{"formula": "Cl8Fe2Ga", "sg": "Cm, #8", "xc": "r²SCAN+U+rVV10", "normalized first moment of the occupied Cl 3p projected density of states about the VBM [eV]": -2.82}
{"formula": "BaCuLaSe3", "sg": "Cmcm, #63", "xc": "r²SCAN+rVV10", "normalized first moment of the occupied Cu 3d projected density of states about the VBM [eV]": -1.57, "n(Se 4p) per atom summed over filled states": 5.0, "normalized first moment of the occupied Se 4p projected density of states about the VBM [eV]": -2.30}
{"formula": "Ba2InS5Sb", "sg": "Cmc21, #36", "xc": "r²SCAN+rVV10", "normalized first moment of the occupied Sb 5s projected density of states about the VBM [eV]": -7.88, "n(Sb 5p) per atom summed over filled states": 2.3, "n(S 3p) per atom summed over filled states": 5.0, "normalized first moment of the occupied S 3p projected density of states about the VBM [eV]": -2.31}
{"formula": "CuLaSeTe", "sg": "P21/c, #14", "xc": "r²SCAN+rVV10", "normalized first moment of the occupied Te 5s projected density of states about the VBM [eV]": -11.41, "n(Te 5p) per atom summed over filled states": 4.6, "normalized first moment of the occupied Te 5p projected density of states about the VBM [eV]": -2.96, "n(Se 4p) per atom summed over filled states": 4.6, "normalized first moment of the occupied Se 4p projected density of states about the VBM [eV]": -3.13}
{"formula": "LaS3Ti", "sg": "Pnma, #62", "xc": "r2SCAN", "normalized first moment of the occupied S 3p projected density of states about the VBM [eV]": -3.59}
{"formula": "GaI4K2Tl", "sg": "P2/m, #10", "xc": "r²SCAN+rVV10", "normalized first moment of the occupied Ga 4s projected density of states about the VBM [eV]": -3.11, "n(Ga 4p) per atom summed over filled states": 1.0, "n(I 5p) per atom summed over filled states": 5.5, "normalized first moment of the occupied I 5p projected density of states about the VBM [eV]": -1.36}
{"formula": "AgBr4Cu2Tl", "sg": "I222, #23", "xc": "r²SCAN+rVV10", "normalized first moment of the occupied Cu 3d projected density of states about the VBM [eV]": -1.40, "n(Br 4p) per atom summed over filled states": 5.5, "normalized first moment of the occupied Br 4p projected density of states about the VBM [eV]": -3.53}
{"formula": "Se6Tl2Y2Zr", "sg": "C2/m, #12", "xc": "r²SCAN+rVV10", "normalized first moment of the occupied Se 4p projected density of states about the VBM [eV]": -2.47}